DFT results

According to rVV10, CS2 (R-3m) (remark: doubtful) has an electron effective mass m* of 1.50 mₑ.
At the DFT-r2SCAN level, monoclinic PbTl$_2$Br$_4$ (C2/m) (-3.6% axial strain along [100] at fixed cross-section) shows an electron effective mass m* of 0.28 mₑ.
At the HLE17 level, monoclinic silver indium telluride (P2$_1$) shows an electron effective mass m* of 0.08 mₑ.
According to DFT (LDA), rhombohedral CuSbSeTe (R-3m) (remark: doubtful: the gap is so narrow that the bands may be inverted) has an electron effective mass m* of 0.10 mₑ.